Calculated properties

- Mg at the (10-13)[1-210] symmetric tilt grain boundary in hcp Ru, one solute atom per 0.67 nm²: PBEsol (remark: only its sign in r2SCAN was checked against measurements) Rice-Wang change in work of separation per solute atom, solute at its most stable site on either fracture surface (negative if embrittling) -1.67 eV
- Sc segregated to the coincidence interface between Mo(110) and Ru(0001), one solute per 1.05 nm² of interface, lattice-matched at 15:16 surface cells with a 24.7° twist, mismatch strain of 3% and 0.9% taken up by Ru: RPBE (remark: the same calculation in r2SCAN missed its lab check; an idealized interface, with no sites tried inside the Ru) ΔW$_{sep}$ per solute atom (Rice-Wang), solute on the Ru fracture surface, negative for embrittlement -0.78 eV
- Na segregated at the Σ5 (310)[001] symmetric tilt grain boundary in bcc Mo, 1 solute atom per 0.78 nm²: RPBE (remark: only its sign in r2SCAN was checked against measurements) Rice-Wang change in work of separation per solute atom, solute at its most stable site on either fracture surface (negative if embrittling) -3.38 eV
- Mg_Rh at the Σ3 (111)[1-10] STGB in CsCl-type RhAl, 1 solute atom per 0.61 nm²: PBEsol (remark: not checked against measurements; the fracture surfaces are metastable) Rice-Wang change in work of separation per solute atom, solute at its most stable site on either fracture surface (negative if embrittling) -1.66 eV
- Ag at the Σ5 (310)[001] symmetric tilt grain boundary in fcc Ir, one solute atom per 0.94 nm²: PBEsol (remark: only its sign in r2SCAN was checked against measurements) Rice-Wang change in work of separation per solute atom, solute at its most stable site on either fracture surface (negative if embrittling) -1.30 eV
- P atom at a Σ9 [1-10] asymmetric tilt boundary with (111)/(-1-15) boundary planes in fcc Cu, 1 solute atom per 1.00 nm²: RPBE (remark: only its sign in r2SCAN was checked against measurements) Rice-Wang change in work of separation per solute atom, solute at its most stable site on either fracture surface (negative if embrittling) -0.58 eV
- Ru in place of W at the coincidence heterointerface of tetragonal WSi$_{2}$(110) and Si-terminated zinc-blende (3C) SiC(111), areal solute density 1/0.71 nm⁻², commensurate 4:9 surface cells, θ = 0.2°, ε(SiC) = -1.7%, -2.5%: r2SCAN (remark: this method missed its lab check; an idealized interface, with no sites tried inside the SiC; includes a transfer of charge that parted faces wouldn't have) free-surface minus interface segregation energy per solute atom (Rice-Wang, negative = embrittling), with the solute on the SiC fracture surface 2.98 eV, change in interfacial work of separation ΔW$_{sep}$ per area, solute on the SiC side after fracture 0.67 J/m2
- interstitial F at the (111) twin boundary in MnP-type NiSi, one solute atom per 1.14 nm²: PBEsol (remark: not checked against measurements; the cut leaves faces that lie above the crystal's plain ones) ΔW$_{sep}$ per solute atom (Rice-Wang), as-cleaved solute site, negative for embrittlement -2.14 eV
- niobium at the coincidence-lattice interface of ruthenium (0001) with the titanium-terminated (111) face of TiN, areal solute density 1/1.01 nm⁻², commensurate 16:13 surface cells, θ = 13.9°, ε(TiN) = 0.3%, 0.3%: RPBE (remark: the same calculation in r2SCAN missed its lab check; an idealized interface, with no sites tried inside the TiN; the conductor would break within itself first) free-surface minus interface segregation energy per solute atom (Rice-Wang, negative = embrittling), with the solute on the TiN fracture surface 2.15 eV
- B at the coincidence interface of Ru(0001) with O-terminated α-quartz SiO2(0001), one solute atom per 0.82 nm², matched at 13:4 surface cells, rotated by 13.9°, SiO2 strained by -0.9% and -0.9%: r2SCAN (remark: this method missed its lab check; an idealized interface, with no sites tried inside the SiO2; may depend strongly on the coverage; the fracture surfaces are metastable; the bare oxygen-rich face may have a lower form) ΔW$_{sep}$ per solute atom (Rice-Wang), solute on the Ru fracture surface, negative for embrittlement 1.94 eV, Δ(2γ_int), solute on the Ru fracture surface 0.38 J/m2
- Ti at the coincidence interface of Rh(111) with Ti(0001), one solute per 1.00 nm² of interface, lattice-matched at 16:13 surface cells with a 13.9° twist, mismatch strain of 1.6% and 1.6% taken up by Ti: RPBE (remark: the same calculation in r2SCAN missed its lab check; an idealized interface, with no sites tried inside the Ti; the conductor would break within itself first) ΔW$_{sep}$ per solute atom (Rice-Wang), solute on the Ti fracture surface, negative for embrittlement 3.11 eV
- Ge impurity at the Sigma 3 (112) symmetric tilt boundary about [1-10] in bcc W, 1 solute atom per 0.74 nm²: r2SCAN (remark: only its sign was checked against measurements) Rice-Wang change in work of separation per solute atom, solute at its most stable site on either fracture surface (negative if embrittling) -2.35 eV, segregation-induced change in ideal work of fracture per unit area, solute at its most stable site on either fracture surface -0.51 J/m2